{"compound": "Ca2Cr2O5", "space_group": "#123", "system": "same cell size and shape as Ca2Ti2O5", "method": "r2SCAN meta-GGA", "mean NN distance [Å]": 2.063, "average Cr-site bond length (5 nearest neighbors) [Å]": 1.932}
{"compound": "FeCuAl", "space_group": "P4/nmm", "system": "spins 90° spiral", "method": "GGA-PBEsol", "mean NN distance [Å]": 2.473}